DFT results

- a 4-layer stack of InSe in AbbA CaaC AbbA BccB stacking, sites lettered from the bottom, anions in capitals: rev-vdW-DF2 (remark: not checked against measurements) lattice constant (fixed at the lone layer's) 4.035 Å, interlayer binding energy (per interface) 15.86 meV/Å², electrostatic potential step (vacuum above minus below) -6.1 mV, out-of-plane 2D polarization (positive upward) -0.054 pC/m
- an isolated pair of neutral Rh and Hf atoms, lowest electronic state found, relative to the separate atoms: scalar-relativistic ωB97M-V (remark: not checked against measurements; lacks spin-orbit coupling, which matters here) interaction energy (1.1 Å apart) 128.2 eV, interaction energy (1.2 Å apart) 76.22 eV, interaction energy (1.3 Å apart) 44.20 eV, interaction energy (1.4 Å apart) 24.36 eV, interaction energy (1.5 Å apart) 12.12 eV, interaction energy (1.6 Å apart) 4.696 eV
- unsupported (100) nanosheet of 8 cation layers taken from cubic rock-salt ZnO (Fm-3m), clean surface: one-shot HSE06 on r²SCAN+rVV10 orbitals and geometries (remark: not checked against measurements) surface energy (mean of both faces) 0.7 J/m2, energy relative to the bulk wurtzite (P63mc) phase 349.6 meV per cation, energy of the crystal that it was cut from relative to the bulk wurtzite (P63mc) phase 256.7 meV per cation
- CH2CH_ad → C2H2_ad + H_ad on RhSi(011) (MnP-type, Si-terminated, axes b < a < c): rev-vdW-DF2 (remark: this method missed its lab check) activation barrier from the adsorbed reactant 1.10 eV
- zinc-blende GaP (F-43m), tungsten interstitial defect, each chemical potential set to the energy per atom of the pure element: HSE06 (remark: a lower state may be missing; a hybrid suits this metal reservoir poorly; not checked against measurements) formation energy with Fermi level in mid gap 5.02 eV, most stable charge with Fermi level in mid gap 0.00 e, formation energy with Fermi level at valence band top (charge +2) 3.36 eV, formation energy with Fermi level at valence band top (charge +1) 3.92 eV, formation energy with Fermi level at valence band top (charge 0) 5.02 eV
- +2 charge state of the peroxide created when holes self-trap in amorphous InGaZnO4, localized within a few Å of an O site at the valence band maximum, originally coordinated by two Zn (1.87, 1.90 Å) and one In (2.06 Å), Fermi level at the CBM, referenced to the pristine film: HSE06 (remark: a learned potential made the glass; not checked against measurements, and a related check on crystals missed; one site in one model) formation energy (charge +2) 3.86 eV
- Hf(OtBu)4 adsorbed on TiN(111), with a full layer of O in the places of the next N, coverage 0.68 per nm², intact: r²SCAN+rVV10 (remark: an idealized termination; a bond of the surface opens) deformation energy of the surface 1.62 eV, deformation energy of the adsorbate 0.83 eV, interaction energy of the deformed adsorbate and surface -3.93 eV, nonlocal dispersion term of the adsorption energy -0.96 eV
- prereaction adduct in the vapor-phase silylation TaBr5 + Si2H6 → Ta(SiH3)Br4 + SiH3Br, calculated as a singlet: ωB97X-D3(BJ) Si-Br distance (bond that the reaction forms) 3.59 Å, Si-Br Mayer bond order (bond that the reaction forms) 0.02
- 4H-SiC (P6_3mc), carbon antisite on the silicon site paired with a substitutional oxygen impurity at the carbon site, 4H polytype, charge +2, Cs symmetry, local vibrational mode: the highest of 2: r2SCAN share of the mode's kinetic energy (on the defect's C) 0.53, share of the mode's kinetic energy (on a C 1.52 Å from the defect's C, the higher in share of 2 such) 0.16, share of the mode's kinetic energy (on a C 1.52 Å from the defect's C, the lower in share of 2 such) 0.11, share of the mode's kinetic energy (on a C 1.53 Å from the defect's C) 0.06, angle of the motion from the c axis (for the defect's C) 79 degrees
- CoAl (Pm-3m), free-standing 0.8 nm thick (110) film, 4 layers of atoms, upper face decorated with ordered chlorine adatoms at an areal density of 8.9 nm⁻²: RPBE on rescaled PBEsol geometries density of states at the Fermi level (per atom of the conductor) 0.802 states/(eV atom)
- Gd-substituted Al0.67Sc0.33N in the layered hexagonal phase, kept flat, with Gd at 4.17% cation-site occupancy, cell and ions relaxed to zero stress, single Al30Sc16Gd2N48 SQS cell: r2SCAN (remark: not checked against measurements) energy relative to the wurtzite phase 106.7 meV per formula unit
- clean Si(001)-2×1, reaction Ge (second layer) + Si (top layer) → Ge (top layer) + Si (second layer) (direct exchange between the top two layers; the two bonded atoms swap places directly, with no adatom or vacancy to help), 2.36 nm² cell: rev-vdW-DF2//r²SCAN+rVV10 (remark: not checked against measurements; a bare dimer is flat rather than buckled in some state) activation barrier 1.34 eV, reverse barrier 1.54 eV
- tellurantimony (Sb2Te3), ruthenium interstitial defect: DD-RSH-CAM distance from the Ru atom to its nearest neighbour, Te (charge +1) 2.75 Å, distance from the Ru atom to its nearest neighbour, Sb (charge 0) 2.72 Å, distance from the Ru atom to its nearest neighbour, Sb (charge -2) 2.55 Å
- amorphous oxide with a metal composition of In:Ga:Zn = 3:1:2, In atom (neighbours O at 2.05, 2.09, 2.12, 2.32, 2.38 and 2.48 Å; nearest metal Zn at 3.13 Å; 4.02 Å from the defect) at an O vacancy (charge +1; the missing O was bonded to 1 In, 1 Ga and 2 Zn; nearest metals Ga at 1.8 Å, In at 2.0 Å, Zn at 2.6 Å, Zn at 2.8 Å and Zn at 2.9 Å): r2SCAN (remark: not checked against measurements; a learned potential made the glass; the structure isn't a minimum in HSE06; this method's Ga and In couplings were 30 to 70% too small in two measured radicals; the isotropic part lacks core polarization; this form is never the stable one in HSE06) isotropic ¹¹⁵In hyperfine coupling 73.8 MHz, principal ¹¹⁵In hyperfine value (smallest in size) 68.6 MHz, principal ¹¹⁵In hyperfine value (middle in size) 70.2 MHz, principal ¹¹⁵In hyperfine value (largest in size) 82.6 MHz
- initially bare Mo(100), after adsorbing 2.5 S per nm², reaction S(g) → S(surface), 0.79 nm² cell: rev-vdW-DF2//r²SCAN+rVV10 (remark: r2SCAN+rVV10 missed its lab check; r2SCAN+rVV10's magnetism here may be an artefact) mean reaction energy (from zero up to this coverage) -6.82 eV
- the reaction Ta(HCl)(NH2)Cl2* → Ta(NH2)Cl2* + HCl* on N-terminated ε-TaN(10-11): harmonic transition-state theory on r²SCAN+rVV10//rev-vdW-DF2 (remark: the same calculation in rev-vdW-DF2 missed its lab check on barriers; a reactant or product has no intact minimum) log10 of the forward rate constant in s⁻¹ (200 °C) 11.3, log10 of the forward rate constant in s⁻¹ (300 °C) 11.6, log10 of the forward rate constant in s⁻¹ (400 °C) 11.9